Simulation summary

a vacant O site with NH introduced, near the interface of amorphous HfO2 on amorphous SiO2 (within non-crystalline SiO2, 5.5 Å from interface no. 1) was studied in TASK (remark: one site in one model; one charge is only metastable; the same calculation in HSE06 missed its lab check), where its E_t − E_v (+2/+1), a-HfO2 equals -0.99 eV and its E_t − E_v (+1/0), a-HfO2 equals -0.17 eV.